{"compound": "gaseous AlOBr", "system": "name: bromooxoaluminium", "method": "binary-encounter-Bethe (BEB) theory on Hartree-Fock orbitals with an ωB97M-V threshold", "remark": "not checked against measurements", "total electron-impact ionization cross section at 70 eV [Å²]": 8.27, "total electron-impact ionization cross section at 100 eV [Å²]": 7.93, "total electron-impact ionization cross section at 200 eV [Å²]": 6.18, "total electron-impact ionization cross section at 500 eV [Å²]": 3.57, "total electron-impact ionization cross section at 1000 eV [Å²]": 2.15}
{"compound": "gaseous PdBr2", "system": "name: palladium dibromide", "method": "binary-encounter-Bethe (BEB) theory on Hartree-Fock orbitals with an ωB97M-V threshold", "remark": "not checked against measurements; Hartree-Fock's electronic state may differ from DFT's", "total electron-impact ionization cross section at 70 eV [Å²]": 12.8, "total electron-impact ionization cross section at 100 eV [Å²]": 12.3, "total electron-impact ionization cross section at 200 eV [Å²]": 9.66, "total electron-impact ionization cross section at 500 eV [Å²]": 5.68, "total electron-impact ionization cross section at 1000 eV [Å²]": 3.44}
{"compound": "gaseous BMe2(NMe2)", "system": "name: (dimethylamino)dimethylborane", "method": "binary-encounter-Bethe (BEB) theory on Hartree-Fock orbitals with an ωB97M-V threshold", "remark": "not checked against measurements", "total electron-impact ionization cross section at 70 eV [Å²]": 15.3, "total electron-impact ionization cross section at 100 eV [Å²]": 15.0, "total electron-impact ionization cross section at 200 eV [Å²]": 11.9, "total electron-impact ionization cross section at 500 eV [Å²]": 6.95, "total electron-impact ionization cross section at 1000 eV [Å²]": 4.21}
{"compound": "gaseous pyridine", "method": "binary-encounter-Bethe (BEB) theory on Hartree-Fock orbitals with an ωB97M-V threshold", "remark": "not checked against measurements", "total electron-impact ionization cross section at 70 eV [Å²]": 11.7, "total electron-impact ionization cross section at 100 eV [Å²]": 11.5, "total electron-impact ionization cross section at 200 eV [Å²]": 9.25, "total electron-impact ionization cross section at 500 eV [Å²]": 5.48, "total electron-impact ionization cross section at 1000 eV [Å²]": 3.34}
{"compound": "gaseous Me2S", "system": "name: dimethyl sulfide", "method": "binary-encounter-Bethe (BEB) theory on Hartree-Fock orbitals with an ωB97M-V threshold", "remark": "not checked against measurements", "total electron-impact ionization cross section at 70 eV [Å²]": 9.73, "total electron-impact ionization cross section at 100 eV [Å²]": 9.29, "total electron-impact ionization cross section at 200 eV [Å²]": 7.15, "total electron-impact ionization cross section at 500 eV [Å²]": 4.09, "total electron-impact ionization cross section at 1000 eV [Å²]": 2.45}
{"compound": "gaseous NC4H8", "system": "name: the neutral radical of the pyrrolidino ligand", "method": "binary-encounter-Bethe (BEB) theory on Hartree-Fock orbitals with an ωB97M-V threshold", "remark": "not checked against measurements", "total electron-impact ionization cross section at 70 eV [Å²]": 11.6, "total electron-impact ionization cross section at 100 eV [Å²]": 11.4, "total electron-impact ionization cross section at 200 eV [Å²]": 9.16, "total electron-impact ionization cross section at 500 eV [Å²]": 5.41, "total electron-impact ionization cross section at 1000 eV [Å²]": 3.29}
{"compound": "gaseous Zn(iPr)2", "system": "name: diisopropylzinc", "method": "binary-encounter-Bethe (BEB) theory on Hartree-Fock orbitals with an ωB97M-V threshold", "remark": "not checked against measurements", "total electron-impact ionization cross section at 70 eV [Å²]": 19.4, "total electron-impact ionization cross section at 100 eV [Å²]": 18.9, "total electron-impact ionization cross section at 200 eV [Å²]": 15.3, "total electron-impact ionization cross section at 500 eV [Å²]": 9.23, "total electron-impact ionization cross section at 1000 eV [Å²]": 5.71}
{"compound": "gaseous ReI2", "system": "name: rhenium diiodide", "method": "binary-encounter-Bethe (BEB) theory on Hartree-Fock orbitals with an ωB97M-V threshold", "remark": "not checked against measurements; Hartree-Fock's electronic state may differ from DFT's", "total electron-impact ionization cross section at 70 eV [Å²]": 15.2, "total electron-impact ionization cross section at 100 eV [Å²]": 14.0, "total electron-impact ionization cross section at 200 eV [Å²]": 10.4, "total electron-impact ionization cross section at 500 eV [Å²]": 5.80, "total electron-impact ionization cross section at 1000 eV [Å²]": 3.45}
{"compound": "gaseous GeMeF2", "system": "name: difluoro(methyl)germanium", "method": "binary-encounter-Bethe (BEB) theory on Hartree-Fock orbitals with an ωB97M-V threshold", "remark": "not checked against measurements", "total electron-impact ionization cross section at 70 eV [Å²]": 7.07, "total electron-impact ionization cross section at 100 eV [Å²]": 7.23, "total electron-impact ionization cross section at 200 eV [Å²]": 6.17, "total electron-impact ionization cross section at 500 eV [Å²]": 3.85, "total electron-impact ionization cross section at 1000 eV [Å²]": 2.39}
{"compound": "gaseous ZnMe2", "system": "name: dimethylzinc", "method": "binary-encounter-Bethe (BEB) theory on Hartree-Fock orbitals with an ωB97M-V threshold", "remark": "not checked against measurements", "total electron-impact ionization cross section at 70 eV [Å²]": 9.05, "total electron-impact ionization cross section at 100 eV [Å²]": 8.87, "total electron-impact ionization cross section at 200 eV [Å²]": 7.26, "total electron-impact ionization cross section at 500 eV [Å²]": 4.52, "total electron-impact ionization cross section at 1000 eV [Å²]": 2.85}
{"compound": "gaseous Mn(OH)2", "system": "name: dihydroxomanganese", "method": "binary-encounter-Bethe (BEB) theory on Hartree-Fock orbitals with an ωB97M-V threshold", "remark": "not checked against measurements; Hartree-Fock's electronic state may differ from DFT's", "total electron-impact ionization cross section at 70 eV [Å²]": 6.65, "total electron-impact ionization cross section at 100 eV [Å²]": 6.87, "total electron-impact ionization cross section at 200 eV [Å²]": 6.08, "total electron-impact ionization cross section at 500 eV [Å²]": 3.94, "total electron-impact ionization cross section at 1000 eV [Å²]": 2.49}
{"compound": "gaseous Pt(CO)", "system": "name: carbonylplatinum", "method": "binary-encounter-Bethe (BEB) theory on Hartree-Fock orbitals with an ωB97M-V threshold", "remark": "not checked against measurements; its ionization threshold is unsure; Hartree-Fock's electronic state may differ from DFT's", "total electron-impact ionization cross section at 70 eV [Å²]": 9.20, "total electron-impact ionization cross section at 100 eV [Å²]": 9.11, "total electron-impact ionization cross section at 200 eV [Å²]": 7.53, "total electron-impact ionization cross section at 500 eV [Å²]": 4.60, "total electron-impact ionization cross section at 1000 eV [Å²]": 2.83}
{"compound": "gaseous RuOCl", "system": "name: chlorooxoruthenium", "method": "binary-encounter-Bethe (BEB) theory on Hartree-Fock orbitals with an ωB97M-V threshold", "remark": "not checked against measurements; its ionization threshold is unsure; Hartree-Fock's electronic state may differ from DFT's; a ground state's spin is unsure", "total electron-impact ionization cross section at 70 eV [Å²]": 8.80, "total electron-impact ionization cross section at 100 eV [Å²]": 8.76, "total electron-impact ionization cross section at 200 eV [Å²]": 7.25, "total electron-impact ionization cross section at 500 eV [Å²]": 4.42, "total electron-impact ionization cross section at 1000 eV [Å²]": 2.72}
{"compound": "gaseous W(O)Me", "system": "name: methyloxotungsten", "method": "binary-encounter-Bethe (BEB) theory on Hartree-Fock orbitals with an ωB97M-V threshold", "remark": "not checked against measurements; Hartree-Fock's electronic state may differ from DFT's", "total electron-impact ionization cross section at 70 eV [Å²]": 9.16, "total electron-impact ionization cross section at 100 eV [Å²]": 8.98, "total electron-impact ionization cross section at 200 eV [Å²]": 7.26, "total electron-impact ionization cross section at 500 eV [Å²]": 4.34, "total electron-impact ionization cross section at 1000 eV [Å²]": 2.65}
{"compound": "gaseous Hf(tBu)Cl3", "system": "name: (tert-butyl)trichlorohafnium", "method": "binary-encounter-Bethe (BEB) theory on Hartree-Fock orbitals with an ωB97M-V threshold", "remark": "not checked against measurements; Hartree-Fock's electronic state may differ from DFT's", "total electron-impact ionization cross section at 70 eV [Å²]": 22.9, "total electron-impact ionization cross section at 100 eV [Å²]": 22.2, "total electron-impact ionization cross section at 200 eV [Å²]": 17.5, "total electron-impact ionization cross section at 500 eV [Å²]": 10.2, "total electron-impact ionization cross section at 1000 eV [Å²]": 6.14}
{"compound": "gaseous NiF(dmap)", "system": "name: (1-dimethylamino-2-propoxo)fluoronickel", "method": "binary-encounter-Bethe (BEB) theory on Hartree-Fock orbitals with an ωB97M-V threshold", "remark": "not checked against measurements; its ionization threshold is unsure; Hartree-Fock's electronic state may differ from DFT's", "total electron-impact ionization cross section at 70 eV [Å²]": 18.2, "total electron-impact ionization cross section at 100 eV [Å²]": 18.6, "total electron-impact ionization cross section at 200 eV [Å²]": 16.1, "total electron-impact ionization cross section at 500 eV [Å²]": 10.2, "total electron-impact ionization cross section at 1000 eV [Å²]": 6.38}
{"compound": "gaseous InMeF", "system": "name: fluoro(methyl)indium", "method": "binary-encounter-Bethe (BEB) theory on Hartree-Fock orbitals with an ωB97M-V threshold", "remark": "not checked against measurements", "total electron-impact ionization cross section at 70 eV [Å²]": 7.67, "total electron-impact ionization cross section at 100 eV [Å²]": 7.73, "total electron-impact ionization cross section at 200 eV [Å²]": 6.59, "total electron-impact ionization cross section at 500 eV [Å²]": 4.16, "total electron-impact ionization cross section at 1000 eV [Å²]": 2.62}
{"compound": "gaseous SiF3(NiPr2)", "system": "name: (diisopropylamino)trifluorosilane", "method": "binary-encounter-Bethe (BEB) theory on Hartree-Fock orbitals with an ωB97M-V threshold", "remark": "not checked against measurements", "total electron-impact ionization cross section at 70 eV [Å²]": 21.1, "total electron-impact ionization cross section at 100 eV [Å²]": 21.3, "total electron-impact ionization cross section at 200 eV [Å²]": 17.8, "total electron-impact ionization cross section at 500 eV [Å²]": 10.9, "total electron-impact ionization cross section at 1000 eV [Å²]": 6.70}
{"compound": "gaseous FeI(CO)2", "system": "name: dicarbonyliodoiron", "method": "binary-encounter-Bethe (BEB) theory on Hartree-Fock orbitals with an ωB97M-V threshold", "remark": "not checked against measurements; Hartree-Fock's electronic state may differ from DFT's", "total electron-impact ionization cross section at 70 eV [Å²]": 12.9, "total electron-impact ionization cross section at 100 eV [Å²]": 12.6, "total electron-impact ionization cross section at 200 eV [Å²]": 10.3, "total electron-impact ionization cross section at 500 eV [Å²]": 6.33, "total electron-impact ionization cross section at 1000 eV [Å²]": 3.93}
{"compound": "gaseous SiH(NHtBu)", "system": "name: (tert-butylamido)hydridosilicon", "method": "binary-encounter-Bethe (BEB) theory on Hartree-Fock orbitals with an ωB97M-V threshold", "remark": "not checked against measurements", "total electron-impact ionization cross section at 70 eV [Å²]": 16.5, "total electron-impact ionization cross section at 100 eV [Å²]": 15.8, "total electron-impact ionization cross section at 200 eV [Å²]": 12.4, "total electron-impact ionization cross section at 500 eV [Å²]": 7.15, "total electron-impact ionization cross section at 1000 eV [Å²]": 4.31}
{"compound": "gaseous InCl2(dmp)", "system": "name: dichloro(3-dimethylaminopropyl)indium", "method": "binary-encounter-Bethe (BEB) theory on Hartree-Fock orbitals with an ωB97M-V threshold", "remark": "not checked against measurements", "total electron-impact ionization cross section at 70 eV [Å²]": 24.2, "total electron-impact ionization cross section at 100 eV [Å²]": 23.7, "total electron-impact ionization cross section at 200 eV [Å²]": 19.0, "total electron-impact ionization cross section at 500 eV [Å²]": 11.3, "total electron-impact ionization cross section at 1000 eV [Å²]": 6.90}
{"compound": "gaseous ZrCl3(Me-amd)", "system": "name: trichloro(N,N'-dimethylacetamidinato)zirconium", "method": "binary-encounter-Bethe (BEB) theory on Hartree-Fock orbitals with an ωB97M-V threshold", "remark": "not checked against measurements; Hartree-Fock's electronic state may differ from DFT's", "total electron-impact ionization cross section at 70 eV [Å²]": 25.8, "total electron-impact ionization cross section at 100 eV [Å²]": 25.3, "total electron-impact ionization cross section at 200 eV [Å²]": 20.1, "total electron-impact ionization cross section at 500 eV [Å²]": 11.8, "total electron-impact ionization cross section at 1000 eV [Å²]": 7.16}
{"compound": "gaseous SiMe3(CH2Ph)", "system": "name: (benzyl)trimethylsilane", "method": "binary-encounter-Bethe (BEB) theory on Hartree-Fock orbitals with an ωB97M-V threshold", "remark": "not checked against measurements", "total electron-impact ionization cross section at 70 eV [Å²]": 26.9, "total electron-impact ionization cross section at 100 eV [Å²]": 26.0, "total electron-impact ionization cross section at 200 eV [Å²]": 20.4, "total electron-impact ionization cross section at 500 eV [Å²]": 11.9, "total electron-impact ionization cross section at 1000 eV [Å²]": 7.15}
{"compound": "gaseous Pt(PF3)4", "system": "name: tetrakis(trifluorophosphine)platinum", "method": "binary-encounter-Bethe (BEB) theory on Hartree-Fock orbitals with an ωB97M-V threshold", "remark": "not checked against measurements; Hartree-Fock's electronic state may differ from DFT's", "total electron-impact ionization cross section at 70 eV [Å²]": 22.6, "total electron-impact ionization cross section at 100 eV [Å²]": 24.2, "total electron-impact ionization cross section at 200 eV [Å²]": 22.1, "total electron-impact ionization cross section at 500 eV [Å²]": 14.5, "total electron-impact ionization cross section at 1000 eV [Å²]": 9.23}